crystal & space group & system & theory & remark & result & observed \\
\hline
Ba3SiO5 & I4/mcm & Rh substituting for Si, 1 in 4 & r2SCAN & - & theoretical largest eigenvalue gap in the neighborhood of the Fermi level 1.903 eV; theoretical ε(lowest unoccupied) − ε(highest occupied) 0.834 eV & - \\
monoclinic Cu$_2$CdGeSeTe$_3$ & Cm, monoclinic & - & LDA & - & electronic density of states near the Fermi level (within about 0.4 eV) 0.141 states/eV per atom & - \\
monoclinic HfPtS$_4$ & C2/m, monoclinic & isolated sheet, 2L & MS-B86bl & - & ionization potential 6.06 eV & - \\
trigonal SrSn$_2$Te$_3$ & P$\bar{3}$m1, trigonal & - & r2SCAN & - & formation energy from the elements -0.81 eV atom⁻¹ & - \\
tetragonal Ba$_3$Ga$_2$ & P4/mbm, tetragonal & neutral vacancy on the Ba sublattice (4-fold site), calculated in a cell of 30 atoms & PBEsol & - & electronic density of states near the Fermi level (within about 0.4 eV) 1.176 states/eV per atom & - \\
trigonal BeHg$_2$Te$_3$ & P3m1, trigonal & neutral vacancy on the Hg sublattice (site 1 of 4), calculated in a cell of 36 atoms & r2SCAN+rVV10 & doubtful & total spin magnetic moment of the cell 0.000 μB & - \\
tetragonal Mg$_2$VRh$_5$B$_2$ & P4/mbm, tetragonal & - & HSE06 & - & electronic density of states near the Fermi level (within about 0.4 eV) 0.248 states/eV per atom; near-E$_F$ spin polarization 11.02 %; maximum spin magnetic moment on a single atom 1.325 μB & - \\
cubic PdAl & P2$_1$3, cubic & Cu incorporated on the Pd sublattice, 1/16 substitution & r2SCAN & - & lattice constant a 4.857 Å; average distance from the impurity site to the 13 nearest atoms 2.768 Å; per-atom volume change ΔV/V$_0$ -0.457 % & - \\
hexagonal Y$_6$Cu$_6$TeSe$_2$ & P$\bar{6}$2m, hexagonal & - & LDA & doubtful: it includes the strain energy of another functional's geometry & excess enthalpy over a mechanical mixture of P$\bar{6}$m2 Y$_2$Cu$_2$Te and P$\bar{6}$m2 Y$_2$Cu$_2$Se 5.764 meV atom⁻¹ & - \\
monoclinic Ti$_2$TaW$_2$Mo$_4$ & C2/m, monoclinic & - & EAM (force field) & - & compression modulus 221 GPa & - \\
hexagonal BaRh$_2$Sn & P6$_3$/mmc, hexagonal & - & HISS & - & electronic density of states near the Fermi level (within about 0.2 eV) 0.400 states/eV per atom & - \\
(1 0 0)-oriented orthorhombic NiAuSn$_2$ surface & Pmmn, orthorhombic & d$_{slab}$ = 5.8 Å & LDA & doubtful & electronic density of states near the Fermi level (within about 0.2 eV) 0.619 states/eV per atom & - \\
Ca2MgO3 & Immm & P substituting for O (site 2 of 2), 1 in 15 & MACE-MPA-0 (machine-learned potential) & - & substitution energy E$_{sub}$ 6.21 eV & - \\
orthorhombic silver indium diselenide (AgInSe$_2$) & Pna2$_1$, orthorhombic & (0 1 0) surface plane, d$_{slab}$ = 8.5 Å & HSEsol & - & theoretical E$_g$ 1.87 eV & bulk AgInSe2 (chalcopyrite, I-42d): band gap = 1.2 eV (direct) \\
orthorhombic Ga$_7$AlAs$_8$ & Fmm2, orthorhombic & Ti incorporated on the Ga sublattice (site 1 of 3), 1/21 substitution & r2SCAN+rVV10 & - & total spin magnetic moment of the cell 1 μB; maximum spin magnetic moment on a single atom 0.817 μB & - \\
(1 1 0)-oriented cubic Fr$_2$NaInF$_6$ surface & Fm$\bar{3}$m, cubic & d$_{slab}$ = 12.7 Å & r2SCAN+SOC & - & EA 2.15 eV & - \\
(1 1 0)-oriented tetragonal Sc$_5$Ni$_4$Zn surface & P4/mmm, tetragonal & d$_{slab}$ = 4.5 Å & SevenNet-0 (machine-learned potential) & - & γ$_{surf}$ 1.06 J/m^2 & - \\
tetragonal Y$_5$Pd$_4$In & P4/mmm, tetragonal & Ca incorporated on the Y sublattice (14-fold site), 1/20 substitution & PBEsol & - & electronic density of states near the Fermi level (within about 0.4 eV) 0.649 states/eV per atom & - \\
Mg2CdZn2Te5 & I-4m2 & - & LDA & - & directionally averaged hole effective mass (harmonic mean) 0.258 m₀ & - \\
MnCo2Sn & Fm-3m & As substituting for Mn, 1 in 8 & PBEsol+DMFT & - & maximum dynamically screened moment of a d shell in the paramagnetic state 3.600 μB; largest instantaneous d-electron local moment 3.740 μB & - \\
orthorhombic W$_5$MoAlNi & Pmm2, orthorhombic & - & PBEsol & - & aggregate compressional wave velocity V$_P$ 5.517 km/s; shear sound speed (polycrystalline) 3.049 km/s; Debye characteristic temperature from elastic data 412.2 K & - \\
orthorhombic LaAgGa$_2$ & Cmcm, orthorhombic & - & PET-OMat-S (machine-learned potential) & - & Debye characteristic temperature from elastic data 265.9 K & - \\
tetragonal Sc$_4$In$_2$O & I4/mmm, tetragonal & - & WC & - & electronic density of states near the Fermi level (within about 0.2 eV) 0.575 states/eV per atom & - \\
cubic ruthenium monohydride (RuH) & Fm$\bar{3}$m, cubic & - & PBEsol & - & electronic density of states near the Fermi level (within about 0.2 eV) 0.558 states/eV per atom; mean Fermi velocity ⟨v$_F$⟩ 6.132 10⁵ m/s & - \\